DFT results

| Formula | Space group | System | Functional | Remark | Defect formation enthalpy ΔH_f [eV] |
|---|---|---|---|---|---|
| Ga4CaO7 | C2/c, #15 | V_O× defect (site 1 of 4), pure-element reservoirs, 24-atom supercell | GGA-PBEsol | doubtful: it includes the strain energy of another functional's geometry | 4.11 |
| 1T-TiLiS2 | P-3m1, #164 | Li_i× defect, pure-element reservoirs, 36-atom supercell | RPBE | doubtful: it includes the strain energy of another functional's geometry | 0.42 |
| A15 PbNb3 | Pm-3n, #223 | H_i× defect, 32-atom supercell, Pb-rich conditions | WC | doubtful: it includes the strain energy of another functional's geometry | -0.41 |
| 6H-SiC | P6_3mc, #186 | C_Si× defect (site 1 of 3), 48-atom supercell, C-rich conditions | GGA-PBEsol | - | 3.25 |